First-principles data

Q: What does PW91 give for Al2GaAs3(100) (space group No. 44) (film 8.0 angstroms in thickness)?
A: The computed smallest direct gap is 1.388 eV.